Within hybrid DFT (HSE06), NaAgF4 (space group No. 140) is found to have a calculated direct band gap of 3.54 eV and a calculated band gap with SOC of 3.44 eV.